Q: What does r2SCAN give for ScAg4 (No. 87)?
A: The interband ε2 (0.5 eV) is 13, the interband ε2 (0.75 eV) is 10, the interband ε2 (1 eV) is 15, the interband ε2 (1.25 eV) is 40, the interband ε2 (1.5 eV) is 38 and the interband ε2 (2 eV) is 19.

Q: What does r2SCAN give for ScAgIn2 (No. 123)?
A: The interband ε2 (3 eV) is 13 and the interband ε2 (5 eV) is 7.7.

Q: What does r2SCAN give for Rh8GeSb2 (No. 71)?
A: The interband ε2 (0.5 eV) is 44, the interband ε2 (0.75 eV) is 45, the interband ε2 (1 eV) is 54, the interband ε2 (1.25 eV) is 62, the interband ε2 (1.5 eV) is 51 and the interband ε2 (2 eV) is 36.

Q: What does r2SCAN give for ZnSn (No. 194)?
A: The interband ε2 (0.5 eV) is 104, the interband ε2 (0.75 eV) is 82, the interband ε2 (1 eV) is 91, the interband ε2 (1.25 eV) is 39, the interband ε2 (1.5 eV) is 23 and the interband ε2 (2 eV) is 14.

Q: What does r2SCAN+rVV10 give for CaF (P4/nmm)?
A: The interband ε2 (3 eV) is 1.8 and the interband ε2 (5 eV) is 1.4.

Task: estimate the r2SCAN result for MgCu2Au6 (No. 12).
Answer: interband ε2 (3 eV) 8.3 and interband ε2 (5 eV) 5.0

Task: estimate the r2SCAN result for Hf2Zn3Ga3 (Pmmm).
Answer: interband ε2 (3 eV) 22 and interband ε2 (5 eV) 12

Q: What does r2SCAN give for Hf4NiGe (I422)?
A: The interband ε2 (3 eV) is 13 and the interband ε2 (5 eV) is 7.7.

Task: estimate the r2SCAN result for La2Rh2Cd (No. 127).
Answer: interband ε2 (0.5 eV) 80, interband ε2 (0.75 eV) 44, interband ε2 (1 eV) 33, interband ε2 (1.25 eV) 33, interband ε2 (1.5 eV) 31 and interband ε2 (2 eV) 23

Task: estimate the r2SCAN result for HfNi2B4 (Immm).
Answer: interband ε2 (3 eV) 11 and interband ε2 (5 eV) 10

Q: What does r2SCAN give for SrGaGe (No. 156)?
A: The interband ε2 (0.5 eV) is 1.9, the interband ε2 (0.75 eV) is 4.9, the interband ε2 (1 eV) is 6.6, the interband ε2 (1.25 eV) is 7.3, the interband ε2 (1.5 eV) is 7.1 and the interband ε2 (2 eV) is 14.

Q: What does r2SCAN give for BaCa2Au6 (No. 71)?
A: The interband ε2 (0.5 eV) is 37, the interband ε2 (0.75 eV) is 19, the interband ε2 (1 eV) is 16, the interband ε2 (1.25 eV) is 14, the interband ε2 (1.5 eV) is 15 and the interband ε2 (2 eV) is 16.

Task: estimate the r2SCAN result for ScZr4Ni5Sn5 (No. 160).
Answer: interband ε2 (0.5 eV) 14, interband ε2 (0.75 eV) 4.2, interband ε2 (1 eV) 2.6, interband ε2 (1.25 eV) 4.0, interband ε2 (1.5 eV) 13 and interband ε2 (2 eV) 19

Q: What does r2SCAN give for Hf5Sn3 (No. 193)?
A: The interband ε2 (0.5 eV) is 46, the interband ε2 (0.75 eV) is 35, the interband ε2 (1 eV) is 22, the interband ε2 (1.25 eV) is 21, the interband ε2 (1.5 eV) is 21 and the interband ε2 (2 eV) is 28.

Task: estimate the r2SCAN result for KHgIn3 (I4mm).
Answer: interband ε2 (0.5 eV) 23, interband ε2 (0.75 eV) 21, interband ε2 (1 eV) 19, interband ε2 (1.25 eV) 29, interband ε2 (1.5 eV) 15 and interband ε2 (2 eV) 23

Task: estimate the r2SCAN result for HfTa3N6 (No. 11).
Answer: interband ε2 (0.5 eV) 20, interband ε2 (0.75 eV) 13, interband ε2 (1 eV) 7.9, interband ε2 (1.25 eV) 7.6, interband ε2 (1.5 eV) 5.5 and interband ε2 (2 eV) 3.6